First-principles data

With r2SCAN, we obtain for AuGeSiP₃ (Cm) an average of the 4 shortest interatomic distances from the Au site of 2.415 Å.
Calculations on Au₂SiS₃ (Cc) with r2SCAN yield an average of the 4 shortest interatomic distances from the Au site of 2.682 Å.